Calculated properties

[ωB97M-V/SMD//B3LYP-D4] the second intermediate in the aqueous cleavage of the Ge-O bond of Ge(OH)3-OSiH3 (a cluster model of SiGe's oxide) by acetic acid, 3 further explicit waters, etchant at 1 mol/L, associative path; at this point: adduct: Ge-O Wiberg bond order (bond to the leaving group) = 0.33, IAO charge on the central Ge atom = 1.73 e, IAO atomic charge on the departing O atom = -0.84 e
[ωB97M-V/SMD//B3LYP-D4] second intermediate in the aqueous cleavage of the Ge-O bond of Ge(OH)3-OSiH3 (a cluster model of SiGe's oxide) by water, 3 further explicit waters, in pure water, associative path; at this point: adduct: Ge-O Wiberg bond order (bond to the leaving group) = 0.57, IAO charge on the central Ge atom = 1.72 e, IAO atomic charge on the departing O atom = -1.02 e
[ωB97M-V/SMD//B3LYP-D4] first TS of Ge-O cleavage (GeO2 cluster model GeCl(OH)2-OGeH3, etchant HF with H3O⁺, aqueous), 3 further explicit waters, etchant at 1 mol/L, its parts already together, associative path; at this point: Ge-F forms and H transfer: Ge-O Wiberg bond order (bond to the leaving group) = 0.77, IAO charge on the central Ge atom = 1.61 e, IAO atomic charge on the departing O atom = -0.90 e, WBI(Ge–F, forming) = 0.15
[ωB97M-V/SMD//B3LYP-D4] fourth transition state in the aqueous cleavage of the Ge-O bond of Ge(OH)3-OSiH3 (a cluster model of SiGe's oxide) by two HF, 3 further explicit waters, etchant at 1 mol/L, its parts already together, associative path; at this point: H transfer: Ge-O Wiberg bond order (bond to the leaving group) = 0.48, IAO charge on the central Ge atom = 1.76 e, IAO atomic charge on the departing O atom = -0.90 e
[ωB97M-V/SMD//B3LYP-D4] the fourth transition state in the aqueous cleavage of the Ge-O bond of Ge(OH)2F-OGe(OH)3 (a cluster model of GeO2) by HF2⁻, 3 further explicit waters, etchant at 1 mol/L, associative path; at this point: Ge-O breaks: Ge-O Wiberg bond order (bond to the leaving group) = 0.07, IAO charge on the central Ge atom = 1.83 e, IAO atomic charge on the departing O atom = -0.83 e
[ωB97M-V/SMD//B3LYP-D4] TS2 (Ge–O bond cleavage, GeO2 model cluster GeF3-OGe(OH)3, aqueous F⁻ etchant), 3 further explicit waters, etchant at 1 mol/L, associative path; at this point: Ge-O forms: Ge-O Wiberg bond order (bond to the leaving group) = 0.70, IAO charge on the central Ge atom = 1.89 e, IAO atomic charge on the departing O atom = -0.93 e, WBI(Ge–O, forming) = 0.06
[ωB97M-V/SMD//B3LYP-D4] third intermediate in the aqueous cleavage of the Ge-O bond of Ge(OH)2F-OSiH3 (a cluster model of SiGe's oxide) by HF2⁻, 3 further explicit waters, etchant at 1 mol/L, associative path; at this point: adduct: Ge-O Wiberg bond order (bond to the leaving group) = 0.35, IAO charge on the central Ge atom = 1.79 e, IAO atomic charge on the departing O atom = -0.84 e
[ωB97M-V/SMD//B3LYP-D4] first TS of Ge-O cleavage (GeO2 cluster model Ge(OH)3-OGe(OH)3, etchant HF with H3O⁺, aqueous), 3 further explicit waters, etchant at 1 mol/L, its parts already together, associative path; at this point: Ge-F forms: Ge-O Wiberg bond order (bond to the leaving group) = 0.73, IAO charge on the central Ge atom = 1.78 e, IAO atomic charge on the departing O atom = -0.92 e, WBI(Ge–F, forming) = 0.13
[ωB97M-V/SMD//B3LYP-D4] fourth intermediate in the aqueous cleavage of the Ge-O bond of GeF3-OSiH3 (a cluster model of SiGe's oxide) by H3PO4, 3 further explicit waters, etchant at 1 mol/L, associative path; at this point: adduct: Ge-O Wiberg bond order (bond to the leaving group) = 0.39, IAO charge on the central Ge atom = 1.82 e, IAO atomic charge on the departing O atom = -0.81 e
[ωB97M-V/SMD//B3LYP-D4] TS2 for aqueous Ge–O hydrolysis of Ge(OH)2F-OGe(OH)3 (GeO2 cluster model) by H2O, 3 further explicit waters, in pure water, associative path; at this point: H transfer: Ge-O Wiberg bond order (bond to the leaving group) = 0.69, IAO charge on the central Ge atom = 1.77 e, IAO atomic charge on the departing O atom = -0.94 e
[ωB97M-V/SMD//B3LYP-D4] the first intermediate in the aqueous cleavage of the Ge-O bond of Ge(OH)3-OGe(OH)3 (a cluster model of GeO2) by H2O2 (keeping its O-O bond), 3 further explicit waters, etchant at 1 mol/L, associative path; at this point: adduct: Ge-O Wiberg bond order (bond to the leaving group) = 0.65, IAO charge on the central Ge atom = 1.70 e, IAO atomic charge on the departing O atom = -0.94 e
[ωB97M-V/SMD//B3LYP-D4] third transition state in the aqueous cleavage of the Ge-O bond of GeCl2(OH)-OGeH3 (a cluster model of GeO2) by water, 3 further explicit waters, in pure water, associative path; at this point: H transfer: Ge-O Wiberg bond order (bond to the leaving group) = 0.54, IAO charge on the central Ge atom = 1.46 e, IAO atomic charge on the departing O atom = -0.84 e
[ωB97M-V/SMD//B3LYP-D4] third intermediate in the aqueous cleavage of the Ge-O bond of GeCl2(OH)-OGeH3 (a cluster model of GeO2) by acid hydrolysis with H3O⁺, 3 further explicit waters, etchant at 1 mol/L, associative path; at this point: adduct: Ge-O Wiberg bond order (bond to the leaving group) = 0.43, IAO charge on the central Ge atom = 1.45 e, IAO atomic charge on the departing O atom = -0.77 e
[ωB97M-V/SMD//B3LYP-D4] INT2 for Ge–O cleavage by HCl in the GeO2 cluster model GeCl3-OGeH3 in aqueous solution, 3 further explicit waters, etchant at 1 mol/L, its parts already together, associative path; at this point: adduct: Ge-O Wiberg bond order (bond to the leaving group) = 0.42, IAO charge on the central Ge atom = 1.09 e, IAO atomic charge on the departing O atom = -0.78 e
[ωB97M-V/SMD//B3LYP-D4] INT2 for Ge–O cleavage by HF in the GeO2 cluster model Ge(OGeH3)(OH)2-OGeH3 in aqueous solution, 3 further explicit waters, etchant at 1 mol/L, associative path; at this point: adduct: Ge-O Wiberg bond order (bond to the leaving group) = 0.45, IAO charge on the central Ge atom = 1.76 e, IAO atomic charge on the departing O atom = -0.79 e, new-bond Ge–F Wiberg index = 0.48
[ωB97M-V/SMD//B3LYP-D4] the third transition state in the aqueous cleavage of the Ge-O bond of Ge(OH)2F-OSiH3 (a cluster model of SiGe's oxide) by F⁻, 3 further explicit waters, etchant at 1 mol/L, associative path; at this point: 2 H transfers: Ge-O Wiberg bond order (bond to the leaving group) = 0.41, IAO charge on the central Ge atom = 1.74 e, IAO atomic charge on the departing O atom = -0.92 e
[ωB97M-V/SMD//B3LYP-D4] the third transition state in the aqueous cleavage of the Ge-O bond of Ge(OGeH3)(OH)2-OGeH3 (a cluster model of GeO2) by HF, 3 further explicit waters, etchant at 1 mol/L, associative path; at this point: Ge-O breaks: Ge-O Wiberg bond order (bond to the leaving group) = 0.11, IAO charge on the central Ge atom = 1.79 e, IAO atomic charge on the departing O atom = -0.85 e
[ωB97M-V/SMD//B3LYP-D4] intermediate in the aqueous cleavage of the Ge-O bond of GeH2(SiH3)-OH (a cluster model of SiGe) by H2O2 (keeping its O-O bond), 3 further explicit waters, etchant at 1 mol/L, associative path; at this point: adduct: Ge-O Wiberg bond order (bond to the leaving group) = 0.47, IAO charge on the central Ge atom = 0.63 e, IAO atomic charge on the departing O atom = -0.90 e
[ωB97M-V/SMD//B3LYP-D4] the first transition state in the aqueous cleavage of the Ge-O bond of Ge(OH)3-OSiH3 (a cluster model of SiGe's oxide) by F⁻, 3 further explicit waters, etchant at 1 mol/L, associative path; at this point: Ge-F forms: Ge-O Wiberg bond order (bond to the leaving group) = 0.68, IAO charge on the central Ge atom = 1.74 e, IAO atomic charge on the departing O atom = -1.00 e, WBI(Ge–F, forming) = 0.15
[ωB97M-V/SMD//B3LYP-D4] the first transition state in the aqueous cleavage of the Ge-O bond of GeCl2(OH)-OGeH3 (a cluster model of GeO2) by HF, 3 further explicit waters, etchant at 1 mol/L, associative path; at this point: Ge-F forms and 2 H transfers: Ge-O Wiberg bond order (bond to the leaving group) = 0.79, IAO charge on the central Ge atom = 1.43 e, IAO atomic charge on the departing O atom = -0.90 e, WBI(Ge–F, forming) = 0.14
[ωB97M-V/SMD//B3LYP-D4] third intermediate in the aqueous cleavage of the Ge-O bond of GeF3-OGe(OH)3 (a cluster model of GeO2) by HCl, 3 further explicit waters, etchant at 1 mol/L, its parts already together, associative path; at this point: adduct: Ge-O Wiberg bond order (bond to the leaving group) = 0.42, IAO charge on the central Ge atom = 1.69 e, IAO atomic charge on the departing O atom = -0.79 e, new-bond Ge–Cl Wiberg index = 0.74
[ωB97M-V/SMD//B3LYP-D4] fourth transition state in the aqueous cleavage of the Ge-O bond of GeCl3-OGeH3 (a cluster model of GeO2) by acid hydrolysis with H3O⁺, 3 further explicit waters, etchant at 1 mol/L, associative path; at this point: Ge-O breaks: Ge-O Wiberg bond order (bond to the leaving group) = 0.15, IAO charge on the central Ge atom = 1.25 e, IAO atomic charge on the departing O atom = -0.83 e
[ωB97M-V/SMD//B3LYP-D4] third transition state in the aqueous cleavage of the Ge-O bond of Ge(OH)2F-OSiH3 (a cluster model of SiGe's oxide) by HF with H3O⁺, 3 further explicit waters, etchant at 1 mol/L, its parts already together, associative path; at this point: Ge-O forms and H transfer: Ge-O Wiberg bond order (bond to the leaving group) = 0.71, IAO charge on the central Ge atom = 1.82 e, IAO atomic charge on the departing O atom = -0.99 e, WBI(Ge–O, forming) = 0.08